Q: What does SevenNet-0 (machine-learned potential) give for the CaH2(110) surface [Fm-3m, #225] (5.7 Å thick film)?
A: The surface energy γ is 0.6 J m-2.

Task: estimate the rSCAN result for V2NbTaO10 [Pm, #6] (remark: doubtful: it includes the strain energy of another functional's geometry).
Answer: formation energy referenced to the P2/m phases of TaVO5 and NbVO5 0.008 meV atom⁻¹